Q: What does PET-OMat-S (machine-learned potential) give for cubic Ba2HfMnO6 in No. 225 (remark: not the ground state)?
A: The cell volume per atom is 13.5 A^3/atom.

Task: estimate the r²SCAN result for orthorhombic BaSrCa2O4 in No. 65.
Answer: heat of formation -2.91 eV per atom

Task: estimate the rev-vdW-DF2 result for HfTi2In in Pmmm.
Answer: cell volume per atom 19.3 A^3/atom

Task: estimate the r2SCAN+D3(BJ)-ATM result for tetragonal Cd2SeS in No. 115 (periodic 2/2 multilayer).
Answer: cell volume per atom 26.7 A^3/atom

Q: What does r²SCAN give for trigonal TaCrC in No. 156 ((11-20)-plane biaxial strain: +1.5%) (remark: without LO-TO splitting)?
A: The highest phonon wavenumber at q = 0 (without LO–TO splitting) is 657 cm^-1.

Q: What does r²SCAN give for tetragonal Ba2Sr7CaMg2 in No. 107?
A: The ρ_calc is 2.670 g cm⁻³, the average distance from each atom to its closest neighbor is 3.923 Å, the unit cell dimension a is 6.107 Å, the cell length c is 32.58 Å, the average nearest-neighbor distance around Ca (CN = 13) is 4.002 Å and the average nearest-neighbor distance around Sr (CN = 13) is 4.243 Å.

Task: estimate the HSE result for Gd6TeO12 in R-3.
Answer: harmonic mean of the directional hole effective masses 1.758 mₑ, arithmetic mean of the Voigt and Reuss shear moduli 70.11 GPa, Hill-averaged Young's modulus 181.5 GPa, single-crystal elastic constant C11 237.8 GPa, single-crystal elastic constant C12 112.7 GPa and single-crystal elastic constant C13 93.33 GPa

Q: What does optB88-vdW give for monoclinic CuSn2GaO4 in No. 12 (+2% uniaxial deformation along [001])?
A: The calculated smallest direct gap is 1.425 eV.

Q: What does DD-r2SCANH give for Hf3TiRh4As4 in P-43m?
A: The calculated electronic band gap is 1.36 eV.

Q: What does r²SCAN give for rhombohedral CuAuO2 in No. 166?
A: The near-Fermi-level density of states (DOS, window half-width ≈ 0.2 eV) is 0.467 states/eV per atom and the average band velocity magnitude at E_F is 3.452 10⁵ m/s.

Task: estimate the LDA result for tetragonal ditantalum silicide in No. 129.
Answer: near-Fermi-level density of states (DOS, window half-width ≈ 0.2 eV) 0.481 states/eV per atom

Q: What does GGA-PBEsol give for tetragonal KBa2SbO in No. 123?
A: The single-crystal elastic constant C33 is 79.09 GPa, the single-crystal elastic constant C44 is 24.96 GPa, the Voigt-Reuss-Hill Poisson ratio ν_VRH is 0.225, the longitudinal sound velocity v_l (polycrystalline) is 3.898 km/s, the isotropic aggregate V_S is 2.321 km/s and the elastic Debye temperature θ_D is 247.1 K.

Task: estimate the r2SCAN+rVV10 result for Al2GaB6 in R-3m.
Answer: cell volume per atom 8.8 A^3/atom

Task: estimate the r²SCAN result for tetragonal Ba2InO3Br in No. 129 (remark: without LO-TO splitting).
Answer: highest phonon wavenumber at q = 0 (without LO–TO splitting) 577 cm^-1

Q: What does PET-OMAD-S (machine-learned potential) give for monoclinic Ga2AlP2As in No. 8?
A: The cell volume per atom is 21.0 A^3/atom.

Q: What does r²SCAN give for Ag2SnS2Te in Imm2?
A: The frequency of the lowest Γ-point optical mode (negative values denote imaginary frequencies) is 27.93 cm^-1.

Task: estimate the GGA-PBEsol result for rhombohedral Sn2Zn3SSe4 in No. 160 (remark: doubtful: differences from other cells or methods may come from unequal k-meshes, smearings or other settings).
Answer: frequency of the lowest Γ-point optical mode (negative values denote imaginary frequencies) 33.11 cm^-1

Task: estimate the r²SCAN result for rhombohedral RbTlSn2Cl6 in No. 146 (remark: doubtful: it relaxed to a cell whose proportions differ from the given one's by over 8%).
Answer: heat of formation -1.40 eV per atom

Task: estimate the r2SCAN+D3(BJ) result for monoclinic ScSb3Se4TeS in No. 6.
Answer: average nearest-neighbor distance around Te (CN = 6) 3.050 Å and average nearest-neighbor distance around S (CN = 6) 2.966 Å

Task: estimate the r²SCAN result for rhombohedral K3PS3 in No. 160.
Answer: heat of formation -1.11 eV per atom

Q: What does GAM give for CrAgSe4 in P2/m?
A: The near-Fermi-level density of states (DOS, window half-width ≈ 0.4 eV) is 0.385 states/eV per atom and the maximum local spin moment is 3.371 μB.

Task: estimate the TPSS result for orthorhombic Si2Ge3C in No. 44 (under +1.5% shear between [010] and [100]).
Answer: near-Fermi-level density of states (DOS, window half-width ≈ 0.2 eV) 0.039 states/eV per atom

Q: What does HSE give for tetragonal Cd3ZnSe4 in No. 121?
A: The ρ_calc is 5.442 g cm⁻³, the average distance from each atom to its closest neighbor is 2.548 Å, the unit cell dimension a is 6.034 Å, the cell length c is 12.04 Å and the average Se-site bond length (4 nearest neighbors) is 2.613 Å.

Task: estimate the HSE result for rhombohedral Ga3NO3 in No. 166.
Answer: calculated smallest direct gap 3.449 eV

Task: estimate the HSE result for CaMnTe2O8 in C2/m (remark: doubtful: the cells may differ in a second way, such as a distortion that only some of them made, so their differences needn't come from the stated change).
Answer: average Te-site bond length (4 nearest neighbors) 1.881 Å

Task: estimate the rSCAN result for monoclinic NbSe3S8 in No. 5.
Answer: near-Fermi-level density of states (DOS, window half-width ≈ 0.4 eV) 0.450 states/eV per atom

Task: estimate the r²SCAN result for Cd2HgZnS4 in Pmm2.
Answer: cell volume per atom 23.9 A^3/atom

Task: estimate the LDA result for monoclinic CdHg3Te2Se2 in No. 5 (remark: doubtful: it includes the strain energy of another functional's geometry).
Answer: heat of formation -0.19 eV per atom

Q: What does GGA-PBEsol give for tetragonal LaAu5F8 in No. 119 (lattice parameters set to LaAg5F8 values) (remark: without LO-TO splitting)?
A: The highest phonon wavenumber at q = 0 (without LO–TO splitting) is 443 cm^-1.

Q: What does GGA-PBEsol give for tetragonal LiCd2AlSe4 in No. 121?
A: The calculated smallest direct gap is 1.628 eV.

Task: estimate the r²SCAN result for SrRuO3 in I4/mcm (-1% uniaxial strain along [001]).
Answer: near-Fermi-level density of states (DOS, window half-width ≈ 0.2 eV) 0.250 states/eV per atom, spin polarisation of the electronic states near the Fermi level -93.45 %, maximum local spin moment 1.242 μB, strain energy per atom 1.026 meV atom⁻¹ and σ (uniaxial, tension positive) -2.788 GPa
As measured, unstrained SrRuO3 (perovskite, Pnma) has an ordered moment of 1.4 μB (for Ru, neutron diffraction).

Q: What does r²SCAN give for YRhTe in F-43m?
A: The harmonic mean of the directional hole effective masses is 0.157 mₑ.